[r2SCAN] α-quartz GeO2 (P3121), Al on Ge's site next to Si on Ge's site, charge -1, C1 symmetry, local vibrational mode: the 5th highest of 11, in a phonon gap: vibration angle of the defect's Si atom with respect to the c-axis = 49 °